Calculated properties

## pair of neutral Te and Bi atoms in vacuum, lowest-lying state found, measured from the free-atom dissociation limit
scalar-relativistic r²SCAN results
remark: not checked against measurements
interaction energy (0.4 Å apart): 9209.3 eV
interaction energy (0.45 Å apart): 6486.5 eV
interaction energy (0.5 Å apart): 4730.1 eV
interaction energy (0.6 Å apart): 2669.1 eV
interaction energy (0.7 Å apart): 1560.7 eV
interaction energy (0.8 Å apart): 957.6 eV